Simulation summary

GFN1-xTB (tight binding) predicts that trigonal InGa3N3As (space group #156) (+2.4% axial strain in the [0001] direction) has a strain energy of 3.367 meV per atom and a σ (uniaxial, tension positive) of 2.758 GPa.
MACE-MPA-0 (machine-learned potential) predicts that SnWO5 (space group Amm2) (+2% biaxial strain in the (010) plane, other dimensions held) has a strain energy of 14.52 meV per atom and an average in-plane stress (σ_xx + σ_yy)/2 (tensile > 0) of 7.460 GPa.
PET-OMat-S (machine-learned potential) predicts that FeCoNi (space group Imm2) (+1% uniaxial strain along [010], other dimensions held) has a strain energy of 0.854 meV per atom and a σ (uniaxial, tension positive) of 2.408 GPa.
PET-OMat-S (machine-learned potential) predicts that RuCoNi2Si8 (space group P4mm) (+1% biaxial strain in the (001) plane, other dimensions held) has a strain energy of 2.542 meV per atom and an average in-plane stress (σ_xx + σ_yy)/2 (tensile > 0) of 2.950 GPa.
GFN1-xTB (tight binding) predicts that orthorhombic Ti2CN (space group #59) (+1.6% axial strain in the [100] direction) has a strain energy of 2.443 meV per atom and a σ (uniaxial, tension positive) of 4.931 GPa.
MACE-MPA-0 (machine-learned potential) predicts that monoclinic MgZnO2 (space group #12) (+2% axial strain in the [001] direction) has a strain energy of 2.698 meV per atom and a σ (uniaxial, tension positive) of 4.293 GPa.
EAM (force field) gives orthorhombic TiMo (space group #65) ([100], [010] shear strain component = +2.25%) (remark: doubtful: it relaxed to a cell whose proportions differ from the given one's by over 8%) a strain energy of 2.435 meV per atom and a tangential stress of 2.101 GPa.
EAM (force field) gives fluorite-type Al2Cu (space group Fm-3m) (-1% biaxial strain in the (001) plane) a strain energy of 2.997 meV per atom and an average in-plane stress (σ_xx + σ_yy)/2 (tensile > 0) of -3.139 GPa.
GGA-PBEsol gives AgAuS (space group Fddd) (-2.4% biaxial strain in the (001) plane) a strain energy of 1.318 meV per atom and an average in-plane stress (σ_xx + σ_yy)/2 (tensile > 0) of -0.351 GPa.
rev-vdW-DF2 gives tetragonal SnGeO2 (space group #129) ((001) plane strained biaxially by +4.5%) a strain energy of 33.05 meV per atom and an average in-plane stress (σ_xx + σ_yy)/2 (tensile > 0) of 6.979 GPa.
vdW-DF-cx predicts that cubic indium monophosphide (space group #216) ((110) plane strained biaxially by +2.4%) has a strain energy of 11.24 meV per atom and an average in-plane stress (σ_xx + σ_yy)/2 (tensile > 0) of 2.822 GPa.
PET-OMAD-S+D3(BJ) (machine-learned potential) gives a nanosheet of MgZnAsCl (biaxially strained in plane by -0.5%) a strain energy of 0.468 meV per atom and a mean in-plane 2D stress (positive = tensile) of -0.450 N/m.
GGA-PBEsol gives InAlPBi (space group R3m) (-3% biaxial strain in the (0001) plane) a strain energy of 18.95 meV per atom and an average in-plane stress (σ_xx + σ_yy)/2 (tensile > 0) of -3.663 GPa.
PET-OMat-S (machine-learned potential) predicts that monoclinic Li2FeO3 (space group #12) (biaxially strained by +2% in the (001) plane, cell otherwise fixed) has a strain energy of 6.119 meV per atom and an average in-plane stress (σ_xx + σ_yy)/2 (tensile > 0) of 5.201 GPa.
revPBE+D3(BJ) predicts that orthorhombic CsPbSnI5 (space group #69) (-0.5% axial strain in the [010] direction) has a strain energy of 0.108 meV per atom and a σ (uniaxial, tension positive) of -0.174 GPa.
PET-OMAD-S (machine-learned potential) predicts that chalcopyrite-type NaPN2 ((001) plane strained biaxially by -2.4%) has a strain energy of 8.293 meV per atom and an average in-plane stress (σ_xx + σ_yy)/2 (tensile > 0) of -5.043 GPa.
r2SCAN meta-GGA gives tetragonal Cd2SO (space group #123) ((110) plane strained biaxially by +1%) a strain energy of 1.730 meV per atom and an average in-plane stress (σ_xx + σ_yy)/2 (tensile > 0) of 1.614 GPa.
GGA-PBEsol predicts that SiC (space group P3m1) (+1.2% biaxial strain in the (10-10) plane) has a strain energy of 4.794 meV per atom and an average in-plane stress (σ_xx + σ_yy)/2 (tensile > 0) of 6.327 GPa.
GGA-PBE gives trigonal Cd2SSe (space group #156) (+1.5% axial strain in the [0001] direction) a strain energy of 1.032 meV per atom and a σ (uniaxial, tension positive) of 0.916 GPa.
vdW-DF predicts that rhombohedral MgSO (space group #160) ((0001) plane strained biaxially by +0.8%) has a strain energy of 0.692 meV per atom and an average in-plane stress (σ_xx + σ_yy)/2 (tensile > 0) of 0.950 GPa.
PET-OMAD-S (machine-learned potential) predicts that SiO2 (space group P212121) (-0.75% biaxial strain in the (100) plane) has a strain energy of 0.228 meV per atom and an average in-plane stress (σ_xx + σ_yy)/2 (tensile > 0) of -0.349 GPa.
PET-OMAD-S (machine-learned potential) gives WO3 (space group Pm-3m) (-3% uniaxial strain along [110]) a strain energy of 8.343 meV per atom and a σ (uniaxial, tension positive) of -6.347 GPa.
PBE+D3(BJ) predicts that trigonal W4Se7Te (space group #156) ((0001) plane strained biaxially by -3.6%) has a strain energy of 40.20 meV per atom and an average in-plane stress (σ_xx + σ_yy)/2 (tensile > 0) of -9.386 GPa.
r2SCAN meta-GGA predicts that orthorhombic Ba2LaCu3O7 (LaBCO) (space group #47) ((001) plane strained biaxially by -3%) (remark: doubtful) has a strain energy of 24.23 meV per atom.
PET-OMAD-S (machine-learned potential) gives monoclinic HfTi3Si2Ge2 (space group #6) (uniaxially strained by +2% along [100], zero transverse strain) a strain energy of 5.157 meV per atom and a σ (uniaxial, tension positive) of 5.122 GPa.
rigid-ion Morse (force field) gives fresnoite (Ba2TiSi2O8) ((100) plane strained biaxially by -2.25%) a strain energy of 6.129 meV per atom and an average in-plane stress (σ_xx + σ_yy)/2 (tensile > 0) of -3.080 GPa.
GFN1-xTB (tight binding) gives tetragonal GaAlP2 (space group #115) ((100) plane strained biaxially by -0.8%) a strain energy of 1.214 meV per atom and an average in-plane stress (σ_xx + σ_yy)/2 (tensile > 0) of -1.119 GPa.
GGA-PBE gives tetragonal SnCdSe2 (space group #123) (+2.4% axial strain in the [001] direction) a strain energy of 4.166 meV per atom and a σ (uniaxial, tension positive) of 2.065 GPa.
Stillinger-Weber (force field) predicts that 10H-ZnS (space group P63mc) (-1.2% uniaxial strain along [0001]) has a strain energy of 0.572 meV per atom and a σ (uniaxial, tension positive) of -0.804 GPa.
CHGNet 0.3.0 (machine-learned potential) gives TbH2 (space group Fm-3m) (-1.5% biaxial strain in the (111) plane) (remark: not the ground state) a strain energy of 2.124 meV per atom and an average in-plane stress (σ_xx + σ_yy)/2 (tensile > 0) of -2.005 GPa.
GGA-PBEsol gives tetragonal Ga2S2Te (space group #109) ((001) plane strained biaxially by +3.6%) a strain energy of 11.53 meV per atom and an average in-plane stress (σ_xx + σ_yy)/2 (tensile > 0) of 2.061 GPa.
PBE+D3 predicts that Al4Se3S (space group P3m1) (+1% uniaxial strain along [11-20]) has a strain energy of 0.552 meV per atom and a σ (uniaxial, tension positive) of 0.831 GPa.